According to r2SCAN, LiTaO3 [R3c] (LiNbO3-type structure, in biaxial tension in (10-10), equal strains in the plane, free along its normal) (remark: past the first instability in r2SCAN) has a separation of the lithium–oxygen neighbours most extended by the load when biaxially strained by 6% of 2.445 Å, a separation of the lithium–oxygen neighbours most extended by the load when biaxially strained by 8% of 2.723 Å, a separation of the lithium–oxygen neighbours most extended by the load when biaxially strained by 9% of 2.832 Å and a separation of the lithium–oxygen neighbours most extended by the load when biaxially strained by 10% of 2.954 Å.
At the r2SCAN level, LN [No. 161] (LiNbO3-type structure, in tension along [2-1-10], other stresses relaxed) shows a d(Li–O) of the most stretched bond at tensile strain ε = 8.1% of 2.411 Å, a d(Li–O) of the most stretched bond at tensile strain ε = 8.7% of 2.500 Å, a d(Li–O) of the most stretched bond at tensile strain ε = 10% of 2.674 Å and a d(Li–O) of the most stretched bond at tensile strain ε = 12.5% of 2.940 Å.